the SnSiO4(100) surface (P-42_1m) (9.1 Å film) was studied in PBE+D3 (remark: doubtful: it includes the strain energy of another functional's geometry), where its γ_surf equals 1.1 J/m2.